Simulation summary

| Compound | Symmetry | Functional | Result |
|---|---|---|---|
| CuLa2Pt | Amm2, No. 38 | MACE-MPA-0 (machine-learned potential) | shear modulus (Hill average) 15.53 GPa; Young's modulus (Hill average) 42.69 GPa; Poisson's ratio (Hill average) 0.375; longitudinal speed of sound in a polycrystal 2.976 km/s; transverse speed of sound in a polycrystal 1.333 km/s; elastic Debye temperature 152.1 K |
| LaMg4 | I4/m, No. 87 | PET-MAD-S 1.6 (machine-learned potential) | shear modulus (Hill average) 20.33 GPa; Young's modulus (Hill average) 51.06 GPa; elastic constant C11 61.46 GPa; elastic constant C12 25.06 GPa; elastic constant C13 16.50 GPa; elastic constant C33 74.66 GPa |
| Mo9Ta2Ti | Immm, No. 71 | EAM (force field) | shear modulus (Hill average) 105.3 GPa; Young's modulus (Hill average) 274.6 GPa; highest zone-centre vibration of the computed cell 285.4 cm⁻¹; energy of mixing from TiMo3 and TaMo3 in the Immm structure 2.047 meV/atom; Poisson's ratio (Hill average) 0.303; longitudinal speed of sound in a polycrystal 5.835 km/s |
| Ta3W2Co | P4/mmm | SevenNet-l3i5 (machine-learned potential) | shear modulus (Hill average) 53.01 GPa; Young's modulus (Hill average) 148.4 GPa; elastic constant C11 299.4 GPa; elastic constant C12 222.0 GPa; elastic constant C13 219.3 GPa; elastic constant C33 304.7 GPa |
| C2HfNb2 | R-3m, No. 166 | PET-MAD-S 1.6 (machine-learned potential) | shear modulus (Hill average) 61.28 GPa; Young's modulus (Hill average) 166.8 GPa; elastic constant C11 379.0 GPa; elastic constant C12 118.8 GPa; elastic constant C13 116.1 GPa; elastic constant C33 338.8 GPa |
| Mo2PtCu | Pmm2 | EAM (force field) | shear modulus (Hill average) 19.76 GPa; Young's modulus (Hill average) 56.37 GPa; Poisson's ratio (Hill average) 0.427; longitudinal speed of sound in a polycrystal 3.535 km/s; transverse speed of sound in a polycrystal 1.264 km/s; elastic Debye temperature 172.9 K |
| FRbS2Sn | P2_1/m, No. 11 | GGA-PBEsol | shear modulus (Hill average) 14.79 GPa; Young's modulus (Hill average) 37.46 GPa; Poisson's ratio (Hill average) 0.267; longitudinal speed of sound in a polycrystal 3.388 km/s; transverse speed of sound in a polycrystal 1.911 km/s |
| Ir4Ni | R-3m | PET-OMat-S (machine-learned potential) | shear modulus (Hill average) 179.4 GPa; Young's modulus (Hill average) 449.2 GPa; elastic constant C11 580.2 GPa; elastic constant C12 180.9 GPa; elastic constant C13 160.0 GPa; elastic constant C33 559.1 GPa |
| Ag2IrSc3 | P-3m1, No. 164 | PET-OMAD-S (machine-learned potential) | shear modulus (Hill average) 42.56 GPa; Young's modulus (Hill average) 113.4 GPa; highest zone-centre vibration of the computed cell 243.3 cm⁻¹; energy of mixing from ScIr and ScAg in the Pm-3m structure -20.86 meV/atom; Poisson's ratio (Hill average) 0.332; longitudinal speed of sound in a polycrystal 4.507 km/s |
| Sc5InN6 | P-3m1 | GGA-PBEsol | shear modulus (Hill average) 143.1 GPa; Young's modulus (Hill average) 349.2 GPa; elastic constant C11 418.9 GPa; elastic constant C12 108.4 GPa; elastic constant C13 101.2 GPa |
| BCuSe2 | C2/m, No. 12 | PET-OMat-S (machine-learned potential) | shear modulus (Hill average) 16.17 GPa; Young's modulus (Hill average) 41.09 GPa; Poisson's ratio (Hill average) 0.271; longitudinal speed of sound in a polycrystal 3.187 km/s; transverse speed of sound in a polycrystal 1.786 km/s; elastic Debye temperature 221.7 K |
| AuInSb | R-3m, No. 166 | MACE-MPA-0 (machine-learned potential) | shear modulus (Hill average) 7.40 GPa; Young's modulus (Hill average) 21.35 GPa; elastic constant C11 69.25 GPa; elastic constant C12 57.43 GPa; elastic constant C13 59.19 GPa; elastic constant C33 74.24 GPa |
| BiBr6CdCs | P312, No. 149 | SevenNet-0 (machine-learned potential) | shear modulus (Hill average) 3.91 GPa; Young's modulus (Hill average) 10.43 GPa; elastic constant C11 20.09 GPa; elastic constant C12 11.02 GPa; elastic constant C13 7.39 GPa; elastic constant C33 10.12 GPa |
| Sc2Te3 | C2/c | PET-OMAD-S (machine-learned potential) | shear modulus (Hill average) 29.01 GPa; Young's modulus (Hill average) 70.19 GPa; Poisson's ratio (Hill average) 0.210; longitudinal speed of sound in a polycrystal 3.792 km/s; transverse speed of sound in a polycrystal 2.298 km/s; elastic Debye temperature 247.3 K |
| HgPb4Se4Te | I4/m, No. 87 | PET-OMAD-S (machine-learned potential) | shear modulus (Hill average) 16.18 GPa; Young's modulus (Hill average) 43.63 GPa; elastic constant C11 74.46 GPa; elastic constant C12 41.11 GPa; elastic constant C13 20.26 GPa; elastic constant C33 121.9 GPa |
| AsMoP3Ta3 | Amm2, No. 38 | PET-OMAD-S (machine-learned potential) | shear modulus (Hill average) 108.8 GPa; Young's modulus (Hill average) 275.2 GPa; Poisson's ratio (Hill average) 0.265; longitudinal speed of sound in a polycrystal 5.615 km/s; transverse speed of sound in a polycrystal 3.176 km/s; elastic Debye temperature 421.6 K |